Zn$_{2}$SnO$_{4}$ (P$_{4122}$):Ta_Zn 6.25%, 1.5×10²¹ cm⁻³, neutral impurity under periodic boundary conditions, site surrounded by 6 O, site-symmetry group 1, cell held at the undoped r2SCAN lattice, without spin-orbit coupling by LAK on r2SCAN geometries (remark: not checked against measurements; its carriers are neither clearly free nor bound) → lowest maj.-spin Ta d-level centroid in the CB, E − E$_{VBM}$ 3.12 eV, lower band edge of the lowest majority-channel Ta d resonance in the conduction band with respect to the VBM 3.00 eV, upper band edge of the lowest majority-channel Ta d state in the conduction band relative to the VBM 3.14 eV, fractional occupation of the lowest-energy majority-spin Ta d level in the CB 91 %, Ta-projected weight of the lowest spin-majority Ta d state in the conduction band 71 %